DFT results

hexagonal platinous sulfide [No. 180] by r2SCAN → bulk modulus K 155 GPa